Simulation summary

## Au3Be4 in I4/mmm
DFT (r2SCAN) results
magnetic moment per atom: 0.00 μB per atom

## half-Heusler MgCuBi
DFT (r2SCAN) results
magnetic moment per atom: 0.00 μB per atom

## Ba2Cu3Sn5 in Ibam
DFT (r2SCAN) results
magnetic moment per atom: 0.00 μB per atom

## orthorhombic La₃BiO₇ in Cmcm
r²SCAN+rVV10 results
magnetic moment per atom: 0.00 μB per atom